DFT results

Q: What does DFT (r2SCAN) give for a Ga atom (bonded to 4 O; 2.94 Å from the defect) at an O vacancy holding two H (charge +2; as one H on metal and a hydroxyl; the missing O was bonded to 1 In, 1 Ga and 1 Zn; nearest metals In at 2.0 Å, Ga at 2.0 Å, Zn at 2.5 Å, Zn at 2.9 Å and Ga at 2.9 Å) in a-InGaZnO4 model prepared by cooling at 3 K/ps (remark: not checked against measurements; a learned potential made the glass; without the cell's charged background, about 0.2 eV higher per unit of positive charge; with the core hole its sign may differ)?
A: The Ga 1s BE shift (initial state only) vs. mean Ga BE of the defect-free film is 0.35 eV and the initial-state chemical shift of the Ga 1s XPS binding energy from the same atom's defect-free value is 0.08 eV.

Q: What does DFT (r2SCAN) give for a Ga atom (bonded to 4 O; 2.40 Å from the defect) at an O vacancy holding one H (charge +1; as H on metal; the missing O was bonded to 3 Ga; nearest metals Ga at 1.9 Å, Ga at 2.4 Å, Ga at 2.6 Å, Ga at 3.0 Å and Zn at 3.3 Å) in amorphous gallium-zinc oxide (2:1 Ga:Zn) (remark: not checked against measurements; a learned potential made the glass; includes a lasting rearrangement of the glass; without the cell's charged background, about 0.2 eV higher per unit of positive charge; with the core hole its sign may differ)?
A: The Ga 1s BE shift (initial state only) vs. mean Ga BE of the defect-free film is -0.72 eV and the initial-state chemical shift of the Ga 1s XPS binding energy from the same atom's defect-free value is -0.37 eV.

Task: estimate the DFT (r2SCAN) result for a Ga atom (bonded to 4 O; 3.27 Å from the defect) at interstitial H (charge +1; as a hydroxyl; nearest metals Ga at 2.4 Å, In at 2.6 Å, In at 2.7 Å, In at 3.0 Å and Ga at 3.3 Å) in non-crystalline In–Ga–Zn oxide with [In]:[Ga]:[Zn] = 2:2:1 (remark: not checked against measurements; a learned potential made the glass; includes a lasting rearrangement of the glass; without the cell's charged background, about 0.2 eV higher per unit of positive charge; with the core hole its sign may differ).
Answer: Ga 1s BE shift (initial state only) vs. mean Ga BE of the defect-free film 0.00 eV and initial-state chemical shift of the Ga 1s XPS binding energy from the same atom's defect-free value -0.08 eV

Q: What does DFT (r2SCAN) give for a Ga atom (bonded to 4 O; 3.60 Å from the defect) at an O vacancy (charge +2; the missing O was bonded to 2 Ga and 1 Zn; nearest metals Ga at 2.0 Å, Zn at 2.4 Å, Ga at 2.9 Å, Ga at 3.0 Å and Ga at 3.1 Å) in amorphous Ga-Zn oxide (Ga:Zn = 5:1) (remark: not checked against measurements; a learned potential made the glass; includes a lasting rearrangement of the glass; without the cell's charged background, about 0.2 eV higher per unit of positive charge; with the core hole its sign may differ)?
A: The Ga 1s BE shift (initial state only) vs. mean Ga BE of the defect-free film is 0.37 eV and the initial-state chemical shift of the Ga 1s XPS binding energy from the same atom's defect-free value is 0.38 eV.

Q: What does DFT (r2SCAN) give for a Ga atom (bonded to 4 O; 3.23 Å from the defect) at an O vacancy holding one H (charge -1; as H on metal; the missing O was bonded to 1 In, 1 Ga and 2 Zn; nearest metals Zn at 1.6 Å, In at 1.6 Å, Zn at 2.1 Å, Zn at 2.4 Å and Ga at 2.9 Å) in non-crystalline In–Ga–Zn oxide with [In]:[Ga]:[Zn] = 1:1:4 (remark: not checked against measurements; a learned potential made the glass; it may ionize in a larger cell; metals trap two of the electrons, and in HSE06 such forms are almost never as stable as charge +1; without the cell's charged background, about 0.2 eV higher per unit of positive charge; with the core hole its sign may differ)?
A: The Ga 1s BE shift (initial state only) vs. mean Ga BE of the defect-free film is 0.24 eV and the initial-state chemical shift of the Ga 1s XPS binding energy from the same atom's defect-free value is -0.24 eV.

Q: What does DFT (r2SCAN) give for a Ga atom (bonded to 5 O; 3.22 Å from the defect) at an O vacancy (charge +2; the missing O was bonded to 3 Ga; nearest metals Ga at 2.6 Å, Ga at 2.8 Å, Ga at 2.8 Å, Ga at 3.0 Å and Ga at 3.2 Å) in Ga2O3 in the amorphous state (remark: not checked against measurements; a learned potential made the glass; without the cell's charged background, about 0.2 eV higher per unit of positive charge; with the core hole its sign may differ)?
A: The Ga 1s BE shift (initial state only) vs. mean Ga BE of the defect-free film is 0.58 eV and the initial-state chemical shift of the Ga 1s XPS binding energy from the same atom's defect-free value is 0.40 eV.

Task: estimate the DFT (r2SCAN) result for a Ga atom (bonded to 4 O; 3.75 Å from the defect) at an O vacancy holding two H (charge +2; as one H on metal and a hydroxyl; the missing O was bonded to 3 In and 1 Ga; nearest metals Ga at 1.7 Å, In at 2.3 Å, In at 2.6 Å, In at 2.9 Å and In at 3.3 Å) in non-crystalline In–Ga–Zn oxide with [In]:[Ga]:[Zn] = 3:1:1 (remark: not checked against measurements; a learned potential made the glass; without the cell's charged background, about 0.2 eV higher per unit of positive charge; with the core hole its sign may differ).
Answer: Ga 1s BE shift (initial state only) vs. mean Ga BE of the defect-free film 0.13 eV and initial-state chemical shift of the Ga 1s XPS binding energy from the same atom's defect-free value 0.00 eV

Q: What does DFT (r2SCAN) give for a Ga atom (neighbours O at 1.87, 1.90, 1.91, 1.98 and 2.05 Å; nearest metal Zn at 2.66 Å) in amorphous In-Ga-Zn oxide (In:Ga:Zn = 2:3:1) (defect-free, quenched sample 2) (remark: not checked against measurements; a learned potential made the glass)?
A: The Ga 1s BE shift (initial state only) vs. mean Ga BE of the defect-free film is 0.26 eV.

Task: estimate the DFT (r2SCAN) result for a Ga atom (bonded to 4 O; 3.05 Å from the defect) at an O vacancy holding two H (charge 0; as two H on metals; the missing O was bonded to 2 In, 1 Ga and 1 Zn; nearest metals Zn at 1.9 Å, Ga at 2.1 Å, In at 2.5 Å, In at 3.1 Å and In at 3.6 Å) in non-crystalline In–Ga–Zn oxide with [In]:[Ga]:[Zn] = 3:2:1 (remark: not checked against measurements; a learned potential made the glass; with the core hole its sign may differ).
Answer: Ga 1s BE shift (initial state only) vs. mean Ga BE of the defect-free film -0.19 eV and initial-state chemical shift of the Ga 1s XPS binding energy from the same atom's defect-free value -0.09 eV

Q: What does DFT (r2SCAN) give for a Ga atom (neighbours O at 1.85, 1.86, 1.93 and 2.24 Å; H at 1.69 Å; nearest metal In at 3.08 Å; 1.69 Å from the defect) at an O vacancy holding one H (charge +1; as H on metal; the missing O was bonded to 2 In and 2 Ga; nearest metals Ga at 1.8 Å, Ga at 2.0 Å, In at 2.3 Å, In at 2.4 Å and Ga at 3.4 Å) in non-crystalline In–Ga–Zn oxide with [In]:[Ga]:[Zn] = 4:1:1 (remark: not checked against measurements; a learned potential made the glass; without the cell's charged background, about 0.2 eV higher per unit of positive charge; with the core hole its sign may differ)?
A: The Ga 1s BE shift (initial state only) vs. mean Ga BE of the defect-free film is 0.73 eV and the initial-state chemical shift of the Ga 1s XPS binding energy from the same atom's defect-free value is 0.48 eV.

Q: What does DFT (r2SCAN) give for a Ga atom (bonded to 5 O; to 6 O without the defect; 2.33 Å from the defect) at an O vacancy holding one H (charge +1; as H on metal; the missing O was bonded to 1 In and 2 Ga; nearest metals Ga at 1.8 Å, In at 2.2 Å, Ga at 2.3 Å, Ga at 3.4 Å and Ga at 3.7 Å) in amorphous indium-gallium oxide (1:5 In:Ga) (remark: not checked against measurements; a learned potential made the glass; without the cell's charged background, about 0.2 eV higher per unit of positive charge; with the core hole its sign may differ)?
A: The Ga 1s BE shift (initial state only) vs. mean Ga BE of the defect-free film is -0.11 eV and the initial-state chemical shift of the Ga 1s XPS binding energy from the same atom's defect-free value is 0.03 eV.

Task: estimate the DFT (r2SCAN) result for a Ga atom (bonded to 4 O; 3.70 Å from the defect) at an O vacancy holding one H (charge +1; as H on metal; the missing O was bonded to 2 In, 1 Ga and 1 Zn; nearest metals In at 2.1 Å, In at 2.2 Å, Ga at 2.2 Å, Zn at 2.6 Å and Zn at 3.6 Å) in non-crystalline In–Ga–Zn oxide with [In]:[Ga]:[Zn] = 1:3:2 (remark: not checked against measurements; a learned potential made the glass; without the cell's charged background, about 0.2 eV higher per unit of positive charge; with the core hole its sign may differ).
Answer: Ga 1s BE shift (initial state only) vs. mean Ga BE of the defect-free film 0.08 eV and initial-state chemical shift of the Ga 1s XPS binding energy from the same atom's defect-free value 0.17 eV